the reaction CH3N(CH)CH3* → CH3N(C)CH3* + H* on Rh(111) | RPBE//rev-vdW-DF2 (remark: not checked against measurements) | ΔE_r (each adsorbed species calculated separately): -0.80 eV
an isolated pair of neutral Se and Re atoms, lowest electronic state found, spin-unrestricted | scalar-relativistic r²SCAN | ⟨S²⟩ value at R = 0.8 Å: 0.76 | ⟨S²⟩ value at R = 0.9 Å: 0.76 | ⟨S²⟩ value at R = 1 Å: 0.76 | ⟨S²⟩ value at R = 1.1 Å: 0.75 | ⟨S²⟩ value at R = 1.2 Å: 0.75 | ⟨S²⟩ value at R = 1.3 Å: 0.75
cyclo[CH2CH2CH2CH2CH2CH2CHCH] adsorbed on Cu(111) | detailed balance with unit sticking on r²SCAN+rVV10//rev-vdW-DF2 (remark: the same calculation in rev-vdW-DF2 missed its lab check on binding energies) | log10 of the rate constant for desorption in s⁻¹ at 200 °C: 6.2 | log10 of the rate constant for desorption in s⁻¹ at 300 °C: 8.0 | log10 of the rate constant for desorption in s⁻¹ at 400 °C: 9.3
gaseous SF2Br⁺, singlet, cation of: bromodifluorosulfur | ωB97X-D3(BJ) | zero-point energy correction: 0.209 eV
gaseous hafnium tetraiodide (HfI4), Hf atom (bonded to 4 I), isolated molecule | RPBE ΔSCF on r²SCAN+rVV10 geometries (remark: its lab check passed, but lacked some of these elements; its calibration, in a metal, may not carry over; less sure for a transition metal in a compound) | vacuum-referenced Hf 4f7/2 core-level binding energy calibrated against one experimental peak: 22.92 eV
Ni vacancy on Ni/Si-terminated fluorite NiSi2(331), most stable bulk-truncated termination | r²SCAN (remark: not checked against measurements; its lowest form is Si vacancy plus Si on Ni's site; a lower path may exist; this ideal face wouldn't be stable in equilibrium) | effective attempt frequency ν* (Vineyard) for migration along [-110]: 170 THz | modulus of the imaginary normal-mode frequency at the saddle-point configuration, jump along [-110]: 3.1 THz
diamond cubic Si [Fd-3m], vanadium (V, which isn't a vacancy) on Si's site, charge -1, spin 1, about Td symmetry, nucleus: Si with 3 Si at 2.34 Å and 1 V at 2.45 Å, 2.45 Å from the atom with the most spin, mean of 4 alike | HSE06 (remark: the isotropic part lacks core polarization) | A_iso(²⁹Si): 50.5 MHz | ²⁹Si dipolar hyperfine coupling T (A∥ = a_iso + 2T): 2.66 MHz
free pair of neutral scandium and yttrium atoms, lowest state found, E(AB) − E(A) − E(B) | scalar-relativistic CCSD(T) (remark: not checked against measurements) | energy relative to the separated atoms at R = 0.4 Å: 2750.8 eV | energy relative to the separated atoms at R = 0.45 Å: 1954.1 eV | energy relative to the separated atoms at R = 0.5 Å: 1436.4 eV | energy relative to the separated atoms at R = 0.6 Å: 837.5 eV | energy relative to the separated atoms at R = 0.7 Å: 514.2 eV | energy relative to the separated atoms at R = 0.8 Å: 322.2 eV